Computed values

formula & symmetry & measured & theory & result \\
\hline
tetragonal Sr$_2$NiWO$_6$ & - & - & BLYP & net magnetic moment 0.20 μB per atom \\
AgI & F-43m & electronic permittivity 4.72 (zinc blende), refractive index 2.22 (sphalerite, at 589 nm); AgI (iodyrite, P63mc): size of the birefringence 0.01 (single crystal, at 589 nm) & DFT-r2SCAN & mean electronic relative permittivity 4.634; long-wavelength refractive index (mean over directions) 2.153; birefringence (extraordinary less ordinary index) 0.000 \\